{"compound": "Al2FeLiO6", "space_group": "C2/m, #12", "method": "GW (G0W0@r2SCAN)", "remark": "not the ground state", "theoretical band gap [eV]": 2.7}